When the reaction Co(iPr-dad)2* → Co(iPr-dad)* + iPr-dad* on Si-terminated CoSi2(111) precovered with 5.4 Cl per nm² (1.49 nm² cell, iPr-dad: 1,4-diisopropyl-1,4-diazabutadiene) is calculated with optB88-vdW//rev-vdW-DF2 (remark: the same calculation in rev-vdW-DF2 missed its lab check on clean surfaces' barriers; DFT didn't follow the whole path), the forward activation barrier from the adsorbed reactant is 2.02 eV and the transition-state energy relative to the gas-phase reactant is -0.65 eV.

When the reaction CH3CC* → CH2CC* + H* on Hf/N-terminated HfN(100) is calculated with RPBE//rev-vdW-DF2, the forward activation barrier from the adsorbed reactant is 1.26 eV.

When the elementary step CH₃CHCH* → CH₃CCH* + H* on D0₂₃-type ZrAl₃(110) with Al termination is calculated with optB88-vdW//rev-vdW-DF2 (remark: the same calculation in rev-vdW-DF2 missed its lab check), the forward activation barrier from the adsorbed reactant is 1.03 eV.

When the reaction SiCl2* → SiCl* + Cl* on Si-terminated HfSi(210) (axes b < c < a) is calculated with r2SCAN+rVV10//rev-vdW-DF2 (remark: the same calculation in rev-vdW-DF2 missed its lab check), the forward activation barrier from the adsorbed reactant is 0.17 eV and the transition-state energy relative to the gas-phase reactant is -2.68 eV.

We ran rev-vdW-DF2 on the reaction (CH3)2NNH2* → N(CH3)2* + NH2* on Rh(111) precovered with 1.3 hfac per nm² (1.57 nm² cell, hfac: hexafluoroacetylacetonate) (remark: this method missed its lab check on clean surfaces' barriers) and found that its forward activation barrier from the adsorbed reactant is 0.62 eV.

When the decomposition of surface-bound CF₂O to surface-bound CF₂ and oxygen adatom on Pt(111) is calculated with r2SCAN+rVV10//rev-vdW-DF2 (remark: the same calculation in rev-vdW-DF2 missed its lab check), the forward activation barrier from the adsorbed reactant is 1.25 eV and the transition-state energy relative to the gas-phase reactant is 0.94 eV.

When the dissociation of SiH₃CH₃* into SiH₂CH₃* and H* on Si-terminated hexagonal MoSi₂(101̄1) is calculated with rev-vdW-DF2 (remark: this method missed its lab check), the forward activation barrier from the adsorbed reactant is 0.49 eV and the transition-state energy relative to the gas-phase reactant is 0.15 eV.

We ran optB88-vdW//rev-vdW-DF2 on the reaction MoH2Cp2* → MoHCp2* + H* on Mo(111) (remark: the same calculation in rev-vdW-DF2 missed its lab check; an adsorbate's ring lies on the surface, and has nearly left its metal; it probably has a faster way to split) and found that its forward activation barrier from the adsorbed reactant is 0.02 eV.

We ran RPBE//rev-vdW-DF2 on AlHI* → AlH* + I* on the Al-terminated Ni₂Al₃(101̄1) surface (remark: the saddle has no imaginary mode on a rigid slab) and found that its forward activation barrier from the adsorbed reactant is 0.46 eV.

We ran rev-vdW-DF2 on *RuCl₂(CO)₃ → *RuCl(CO)₃ + *Cl on Ru(0001) predosed with silicon to 11.8 atoms nm⁻² (A = 1.02 nm²) (remark: this method missed its lab check on clean surfaces' barriers; the surface itself rearranges; an adsorbed state may be short-lived; it may split as it lands; the layer has a lower arrangement that the search missed; an earlier saddle may be higher) and found that its forward activation barrier from the adsorbed reactant is 0.16 eV.

When the reaction SiH4* → SiH3* + H* on Si-terminated C54-TiSi2(111) precovered with 3.9 (Cp) per nm² (1.82 nm² cell) is calculated with r2SCAN+rVV10//rev-vdW-DF2 (remark: the same calculation in rev-vdW-DF2 missed its lab check on clean surfaces' barriers; the layer has a lower arrangement that the search missed; the saddle has no imaginary mode on a rigid slab; the barrier may be too low, as DFT didn't follow the whole path), the forward activation barrier from the adsorbed reactant is 0.67 eV and the transition-state energy relative to the gas-phase reactant is 0.41 eV.

When the reaction Ir(C2H4)2(Cp)* → Ir(C2H4)(Cp)* + C2H4* on Ir(211) precovered with 7.7 NH per nm² (A = 1.82 nm²) is calculated with r2SCAN+rVV10//rev-vdW-DF2 (remark: the same calculation in rev-vdW-DF2 missed its lab check on clean surfaces' barriers; an adsorbate's ring lies on the surface, and has nearly left its metal; the barrier may be too high, as the path starts above the reactants' lowest state; DFT didn't follow the whole path), the forward activation barrier from the adsorbed reactant is 0.74 eV.